## Ag4Cu in P4/nmm, (101) surface, 11.3 Å film
AM05 results
workfunction: 4.09 eV

## titanium monotelluride in P4/nmm, tetragonal, atomically thin sheet, 2 layers
PBEsol+DMFT results
maximum PM-phase persistent d-shell moment: 0.201 Bohr magnetons
largest instantaneous d-electron local moment: 1.652 Bohr magnetons
quasiparticle mass enhancement: 1.236

## Ag9 Bi2 Y1 in P-1, triclinic
r²SCAN+SOC results
density of states within about 0.4 eV of the Fermi energy: 0.403 states/eV per atom

## Ag1 C2 Na1 in P4/mmm, tetragonal
hybrid DFT (HSE06) results
volume: 19.1 Å^3/atom

## Pb4 S2 Se3 Sn1 in Cm, monoclinic
DFT (PBEsol) results
remark: doubtful: it relaxed to a cell whose proportions differ from the given one's by over 8%; without LO-TO splitting
top zone-centre optical mode: 218 cm⁻¹

## Cu1 Ga1 Hg2 Te4 in I-4, tetragonal, Mg dopant on a Cu site (Mg_Cu), 1 in 5
DFT (r2SCAN) results
calculated energy gap between occupied and unoccupied states: 0.000 eV

## Ga4 Ni1 Ti5 in P4/mmm, tetragonal
hybrid DFT (HSE06) results
remark: doubtful: it includes the strain energy of another functional's geometry
E_form: -0.47 eV atom⁻¹

## iron(II,III) oxide in I41/amd, tetragonal, Os dopant on a Fe site (Os_Fe) (6-fold site), 1 in 12
DFT (r2SCAN) results
density of states within about 0.4 eV of the Fermi energy: 0.492 states/eV per atom
spin polarisation near the Fermi level: -95.82 %
largest on-site spin moment: 3.940 Bohr magnetons

## I1 N1 Zn2 in Pnma, orthorhombic
DFT (r2SCAN) results
calculated bandgap energy: 2.31 eV

## Al12 Nb1 Ti1 W2 in Pmmm, orthorhombic
MS-B86bl results
density of states within about 0.4 eV of the Fermi energy: 0.349 states/eV per atom

## Mg8Bi in I4/mmm
DFT (r2SCAN) results
cell length a: 9.756 Å
cell parameter along the c axis: 4.429 Å
calculated density: 3.178 g/cc
average distance from each atom to its closest neighbor: 3.145 Å
minimum distance between any two atoms: 3.114 Å

## Au1 Ba1 Sn3 in I4mm, tetragonal
rev-vdW-DF2 results
density of states within about 0.4 eV of the Fermi energy: 0.318 states/eV per atom

## Mg14 Sn1 Y1 in Amm2, orthorhombic
hybrid DFT (HSE06) results
density of states within about 0.4 eV of the Fermi energy: 0.381 states/eV per atom

## Lu4 O12 Zr3 in P-1, triclinic, Hf dopant on a Zr site (Hf_Zr) (site 2 of 2), 1 in 6
hybrid DFT (HSE06) results
remark: doubtful: it includes the strain energy of another functional's geometry
substitution energy: -0.11 eV

## As2 Ca1 Cu2(11-20) in P-3m1, trigonal, 8.0 Å film
TASK results
workfunction: 3.96 eV

## Cl1 O3 Se1 Sm1(010) in Pnma, orthorhombic, 3.6 Å film
DFT (r2SCAN) results
largest on-site spin moment: 4.895 Bohr magnetons